harmonic transition-state theory on optB88-vdW//rev-vdW-DF2 gives the reaction MoO2Br2* + Si(CH3)3* → MoO2Br* + SiBr(CH3)3* on Mo(110) (remark: the same calculation in rev-vdW-DF2 missed its lab check on barriers; the saddle is only one stage's, and another may be higher; DFT didn't follow the whole path) a log10 of the forward rate constant in s⁻¹ at 200 °C, per site at unit coverages of -8.6, a log10 of the forward rate constant in s⁻¹ at 300 °C, per site at unit coverages of -4.6, a log10 of the forward rate constant in s⁻¹ at 400 °C, per site at unit coverages of -1.8 and a log10(k_rev/s⁻¹) at 300 °C, per site at unit coverages of 6.0.
harmonic transition-state theory on optB88-vdW//rev-vdW-DF2 predicts that the decomposition of surface-bound CCO to surface-bound C2 and oxygen adatom on Ru(10-11) (remark: the same calculation in rev-vdW-DF2 missed its lab check on barriers) has a log10 k_fwd (s⁻¹) at 200 °C of -3.7, a log10 k_fwd (s⁻¹) at 300 °C of -0.9, a log10 k_fwd (s⁻¹) at 400 °C of 1.0 and a log10(k_rev/s⁻¹) at 300 °C, per site at unit coverages of -1.0.